* AlGa2B2Sb5 in Cm: MS-PBEl (remark: doubtful: the gap is so narrow that the bands may be inverted) hole effective mass (harmonic mean over directions) 0.247 mₑ
* Rb2SBr4 in I4/mmm: r²SCAN+SOC (remark: doubtful) hole effective mass (harmonic mean over directions) 6.992 mₑ
* NbTaCa2O7 in Cm: r²SCAN+D3(BJ) hole effective mass (harmonic mean over directions) 1.845 mₑ, frequency of the highest optical mode at Γ in the computed cell 899.1 1/cm, ΔE_mix vs. C2/m Ca2Nb2O7 and C2/m Ca2Ta2O7 0.012 meV atom⁻¹
* HfSi3C4 in P-4m2: DFT (r2SCAN) (remark: doubtful) hole effective mass (harmonic mean over directions) 0.723 mₑ
* YLa7Se12 in C2: DFT (r2SCAN) (remark: doubtful) hole effective mass (harmonic mean over directions) 1.204 mₑ
* Sr4SbTe2Cl in I4/mmm: DFT-PBEsol hole effective mass (harmonic mean over directions) 0.400 mₑ, polycrystalline shear modulus in the Voigt-Reuss-Hill approximation 19.94 GPa, VRH-averaged elastic modulus E 49.57 GPa, elastic stiffness coefficient c11 84.36 GPa, elastic stiffness coefficient c12 9.97 GPa
* Ca2MgSe3 in P-3m1: vdW-DF3-opt2 hole effective mass (harmonic mean over directions) 0.409 mₑ, polycrystalline shear modulus in the Voigt-Reuss-Hill approximation 35.32 GPa, VRH-averaged elastic modulus E 87.32 GPa, elastic stiffness coefficient c11 98.83 GPa, elastic stiffness coefficient c12 31.73 GPa
* HfY2MgO6 in R-3: DFT (LDA) hole effective mass (harmonic mean over directions) 1.310 mₑ, polycrystalline shear modulus in the Voigt-Reuss-Hill approximation 73.32 GPa, VRH-averaged elastic modulus E 183.7 GPa, elastic stiffness coefficient c11 341.3 GPa, elastic stiffness coefficient c12 136.5 GPa
* YInSc2N4 in P4mm: mBJ hole effective mass (harmonic mean over directions) 0.456 mₑ
* InZn2AgS4 in I-42m: DFT-PBEsol hole effective mass (harmonic mean over directions) 0.308 mₑ, polycrystalline shear modulus in the Voigt-Reuss-Hill approximation 23.97 GPa, VRH-averaged elastic modulus E 64.64 GPa, elastic stiffness coefficient c11 88.73 GPa, elastic stiffness coefficient c12 60.41 GPa
* AgLi5Sb2O8 in P-4: AM05 (remark: doubtful) hole effective mass (harmonic mean over directions) 4.463 mₑ
* HgMgS2 in R-3m: DFT-PBEsol hole effective mass (harmonic mean over directions) 0.952 mₑ, elastic stiffness coefficient c11 54.13 GPa, elastic stiffness coefficient c12 26.66 GPa, elastic stiffness coefficient c13 33.02 GPa, elastic stiffness coefficient c33 196.0 GPa
* SnZnCl6 in R-3: DFT (LDA) hole effective mass (harmonic mean over directions) 0.785 mₑ, polycrystalline shear modulus in the Voigt-Reuss-Hill approximation 23.03 GPa, VRH-averaged elastic modulus E 58.66 GPa, elastic stiffness coefficient c11 67.16 GPa, elastic stiffness coefficient c12 23.53 GPa
* B4PAsSb2 in Pmm2: DFT (r2SCAN) hole effective mass (harmonic mean over directions) 0.223 mₑ
* Pb2BeMgP2As2 in P1: DFT (r2SCAN) (remark: doubtful: the gap is so narrow that the bands may be inverted) hole effective mass (harmonic mean over directions) 0.199 mₑ
* Si2Sb2TeSe5 in P1: rVV10 hole effective mass (harmonic mean over directions) 0.330 mₑ, polycrystalline shear modulus in the Voigt-Reuss-Hill approximation 14.03 GPa, VRH-averaged elastic modulus E 36.28 GPa, frequency of the highest optical mode at Γ in the computed cell 501.4 1/cm, ΔE_mix vs. R-3 SiSbTe3 and R-3 SiSbSe3 3.250 meV atom⁻¹, Poisson's ratio (Hill) 0.293
* NbGaO4 in Cmcm: DFT (r2SCAN) hole effective mass (harmonic mean over directions) 1.334 mₑ
* In2BeSiN4 in I-42m: OFR2 hole effective mass (harmonic mean over directions) 0.382 mₑ
* HfZnN2 in I-42d: DFT (r2SCAN) (remark: doubtful) hole effective mass (harmonic mean over directions) 1.090 mₑ
* CdZnMg4Se6 in P1: PBEsol+D3 hole effective mass (harmonic mean over directions) 0.383 mₑ
* Al3Ga2P3As2 in Imm2: MGGAC hole effective mass (harmonic mean over directions) 0.325 mₑ
* Al4InSb5 in R3m: MS0 hole effective mass (harmonic mean over directions) 0.191 mₑ
* La4Se3SCl4 in Pm: DFT (r2SCAN) hole effective mass (harmonic mean over directions) 0.750 mₑ, frequency of the highest optical mode at Γ in the computed cell 243.5 1/cm, ΔE_mix vs. Pnma LaSeCl and Pnma LaSCl 3.328 meV atom⁻¹
* CsBa2O6At in R-3: optB86b-vdW hole effective mass (harmonic mean over directions) 1.922 mₑ